Calculations on the reaction Ta-O + NH3 → Ta-NH2 + H-O of one molecule with one Ta-O bond in vitreous Ta2O5 (at the TS geometry, for one 2.13 Å bond chosen as representative, with 6 O around the Ta under attack and 3 Ta around the leaving O, at 98° and 147° to the bond) with r2SCAN+rVV10 (remark: a learned potential made the glass; the attacked bond doesn't fully break) yield a distance between the attacked Ta and the leaving O of 2.54 angstrom, a d(Ta–N) between the attacked atom and the N from the molecule of 1.99 angstrom, a distance of the transferred hydrogen atom from the molecule's nitrogen atom of 1.69 angstrom and a leaving O–transferred H separation of 1.04 angstrom.